Calculated properties

* BaPtZnIn (R3m): MACE-MPA-0 (machine-learned potential) bulk modulus K 52 GPa
* CrRh₂Pt (P4/mmm), Co replacing Rh (Co_{Rh}), 1 in 16: r²SCAN+rVV10 (remark: doubtful) average DOS within approximately ±0.4 eV of the Fermi level 0.982 states/eV per atom, spin polarization near EF 35.26 %, net spin magnetization integrated over the cell 17.44 μ_B, largest atomic spin magnetic moment 2.827 μ_B
* AgTlO₂ (R3̄m), (112̄0) facet, 8.6 Å film: r²SCAN γ_surf 0.62 J/m2
* Nb4ZnSnC2 (P-6m2), Cu substituting for Zn, 1 in 4: r²SCAN average DOS within approximately ±0.4 eV of the Fermi level 0.483 states/eV per atom
* CsNaPb₂Br₆ (R3), neutral Na interstitial (Naᵢ), 30-atom cell: mBEEF (remark: doubtful: the moment doesn't fit the electron count, so bands are partly filled on this k-mesh) calculated max. energy gap near EF 2.951 eV, calculated occupied-unoccupied gap 0.000 eV
* CsSrSbBr6 (P312), (11-20) surface, 15.2 Å film: PET-MAD-S 1.6 (machine-learned potential) γ_surf 0.13 J/m2
* Ir2Pt, (010) film, about 12 Å thick, with Rh for the outermost Ir: PBEsol+DMFT largest long-lived d-shell local moment in the paramagnetic state 0.141 μ_B, largest instantaneous d-electron local moment 1.302 μ_B, mass enhancement factor 1.050
* TiCoPtAl (I4̄m2), Ta replacing Ti (Ta_{Ti}), 1 in 8: HSE12s (remark: doubtful: the average over energy may be far from the value at the Fermi level itself, and can even change the other way) average DOS within approximately ±0.4 eV of the Fermi level 0.191 states/eV per atom
* Pt5NiAs (Pmmm), Ge substituting for As, 1 in 4: GGA-PBEsol lattice constant a 3.858 Å, cell length b 3.852 Å, lattice parameter c 7.143 Å, average distance from the dopant site to its 8 nearest neighbors 2.524 Å, relative change in volume per atom -0.130 %
* Pd₄Au₄Bi (I4/mmm), (110) facet, 12.3 Å film: HSE vacuum work function 5.02 eV
* Au5CuBi4, (110) film, about 12 Å thick, with As for the outermost Bi: HSE vacuum work function 4.71 eV
* ZrAgAl (P6̄2m): PET-OMAD-S (machine-learned potential) single-crystal elastic constant C44 73.04 GPa, isotropic Poisson ratio (VRH) 0.307, longitudinal sound velocity vl (polycrystalline) 5.231 km/s, transverse elastic wave velocity in the polycrystal 2.761 km/s, Debye temperature derived from elastic moduli 348.8 K